DFT results

HSE06, without spin-orbit coupling predicts that CuBS2 (space group Pca21) (wavelength: 355, thickness: 2000, diameter: 80, bias: 5, gap: HSE06, bands: semilocal) has a calculated absorber energy bandgap (Eg) in the photodiode of 3.10 eV.
HSE06, with r²SCAN's spin-orbit correction predicts that rhombohedral ScWN₃ (space group R-3, rhombohedral) (wavelength: 355, thickness: 2000, diameter: 80, bias: 5, gap: HSE06, bands: semilocal) has a calculated absorber energy bandgap (Eg) in the photodiode of 2.74 eV.